{"compound": "PdGeAs2", "space_group": "R-3", "method": "r2SCAN+rVV10", "formation energy from the elements [eV per atom]": -0.2}
{"compound": "beryllium dicarbide", "space_group": "P6/mmm", "method": "DFT (r2SCAN)", "atomic volume [Å3/atom]": 13}
{"compound": "Cr2Ga2C", "space_group": "P63/mmc", "method": "DFT (r2SCAN)", "maximum local moment m_max [Bohr magnetons]": 1.16, "saturation magnetisation μ_0M_s [T]": 0.00, "absolute DOS spin polarization at EF [%]": 0.00, "energy advantage of parallel spin alignment over the best alternative arrangement [meV per magnetic atom]": -52}
{"compound": "Zn4MoO7", "space_group": "R3", "method": "DFT (r2SCAN)", "calculated energy band gap [eV]": 2.6}
{"compound": "EuPtTiTe5", "space_group": "Cmc21", "method": "DFT (r2SCAN)", "formation energy from the elements [eV per atom]": -0.8}
{"compound": "Ca2FeNbO6", "space_group": "P21/c", "method": "DFT (r2SCAN)", "B0 [GPa]": 174}
{"compound": "CoSnWO6", "space_group": "P42nm", "method": "r2SCAN+U+rVV10", "formation energy from the elements [eV per atom]": -1.9}
{"compound": "Ga2CrO5", "space_group": "P-1", "method": "r2SCAN+U", "atomic volume [Å3/atom]": 11}
{"compound": "Sc2GaTiO5", "space_group": "Pm", "method": "r2SCAN+U", "formation energy from the elements [eV per atom]": -3.1}
{"compound": "FeHfZrS5", "space_group": "P4/nmm", "method": "r2SCAN+rVV10", "magnetic moment [Bohr magnetons per atom]": 0.0}
{"compound": "ordered BaTe0.5Se0.5", "space_group": "R-3m", "method": "r2SCAN+rVV10", "B0 [GPa]": 36}
{"compound": "SrCaMnGeO6", "space_group": "Pc", "method": "DFT (r2SCAN)", "atomic volume [Å3/atom]": 11}
{"compound": "TiMo3", "space_group": "Fm-3m", "method": "DFT (r2SCAN)", "theoretical density [g/cm^3]": 8.96, "cohesive energy [eV per atom]": 5.50, "density of states at the Fermi energy [per eV per atom]": 0.786}
{"compound": "Al4Ge3", "space_group": "I-4m2", "method": "DFT (r2SCAN)", "theoretical density [g/cm^3]": 3.55, "E_hull (compound itself excluded from the hull) [meV/atom]": 70, "cohesive energy [eV per atom]": 3.64, "density of states at the Fermi energy [per eV per atom]": 0.20}
{"compound": "ordered Rb0.75Li0.25Ge0.5Si0.5(010) surface", "space_group": "Pnma", "method": "DFT (r2SCAN)", "E_surf [J m⁻²]": 0.3}
{"compound": "titanium sesquioxide", "space_group": "I41/amd", "method": "r2SCAN+U", "maximum local moment m_max [Bohr magnetons]": 0.57, "saturation magnetisation μ_0M_s [T]": 0.00, "absolute DOS spin polarization at EF [%]": 0.00}